First-principles data

Compound, Symmetry, Case, Functional, Remark, Result
Zr2BN, No. 63, "(001) face, film 12.7 angstroms in thickness", r²SCAN+rVV10, -, surface energy per unit area 2.9 J/m2
SbAs3Ag4Se8, R-3m, -, HSE06 hybrid DFT, doubtful: it includes the strain energy of another functional's geometry, "E_mix (ref. SbAgSe2 and AsAgSe2, both R-3m) 10.26 meV/atom"
ordered ZrIn0.5Al0.5, No. 123, "(110) face, film 6.5 angstroms in thickness", HSE06 hybrid DFT, -, calculated E_gap 0.0 eV
Li2BaMnV2O8, No. 147, "neutral oxygen monovacancy (v_O) (4-fold site), calculated in a cell of 42 atoms", r²SCAN+rVV10, -, cell spin magnetic moment 15 μ_B; maximum spin magnetic moment on a single atom 4.265 μ_B
Ni2AgCu5, Pmm2, -, GAM, -, DOS near E_F (about ±0.2 eV) 0.486 states/eV per atom
NbIr, No. 51, "hafnium-for-niobium substitution (HfNb) (site 1 of 2), sublattice concentration 1/12", r²SCAN+SOC, -, substitutional energy -0.4 eV
V6WGe, No. 200, "neutral antisite germanium on the vanadium sublattice (Ge_V), supercell size: 32 atoms, reference: pure elements", r2SCAN meta-GGA, -, defect formation enthalpy ΔH_f 0.6 eV
Cs2TcBr4I2, I4/mmm, "neutral I vacancy, 36-atom cell", r2SCAN meta-GGA, -, average outward movement of the atoms coordinating the defect site 0.523 Å; maximum displacement of a host atom from its unrelaxed position 0.523 Å
EuCdSn, No. 186, "(10-10) face, film 4.2 angstroms in thickness", HSE06 hybrid DFT, doubtful, DOS near E_F (about ±0.2 eV) 0.231 states/eV per atom
CsHg2GaTe4, No. 23, "(001) face, film 9.4 angstroms in thickness", GGA-PBEsol, -, CBM depth below vacuum 3.8 eV
Cu2WO4, No. 2, "calcium-for-copper substitution (CaCu) (site 1 of 5), sublattice concentration 1/8", GGA-PBEsol, doubtful: the result may have an error that comes from the set-up or the analysis, maximum spin magnetic moment on a single atom 0.175 μ_B
Ga3Al2NP4, No. 8, "(010) face, film 3.7 angstroms in thickness", HISS, -, calculated direct band gap 3.417 eV